RbLuAsI in R3m, No. 160 / DFT (PBEsol) / hole mass (harmonic mean over directions) 0.749 m_e / shear modulus (Hill average) 16.36 GPa / Young's modulus (Hill average) 41.28 GPa / elastic constant C11 56.26 GPa / elastic constant C12 18.80 GPa
cadmium sulfide in P63mc, No. 186 / PBE+D3(BJ) / hole mass (harmonic mean over directions) 0.306 m_e [measured: CdS (wurtzite, P63mc): hole mass 0.8 m_e]
ZrSi2O6 in C222, No. 21, ε_biax = -2.4% in the (001) plane / DFT-LDA (remark: doubtful) / hole mass (harmonic mean over directions) 1.879 m_e
ZrPtS2Se2, nanosheet / DFT (PBE) / hole mass (harmonic mean over directions) 0.757 m_e
Zr3Ge2SiN8 in Pm / AM05 (remark: doubtful) / hole mass (harmonic mean over directions) 1.604 m_e
Mo2S2SeTe in P3m1, No. 156 / r2SCAN meta-GGA / hole mass (harmonic mean over directions) 0.902 m_e
scandium indium oxide ScIn3O6 in R3, No. 146, ε_biax = +1.6% in the (0001) plane, all other strains zero / DFT (PBEsol) (remark: doubtful) / hole mass (harmonic mean over directions) 2.133 m_e
GaAl2BN4 in Pm, No. 6 / r2SCAN meta-GGA / hole mass (harmonic mean over directions) 0.620 m_e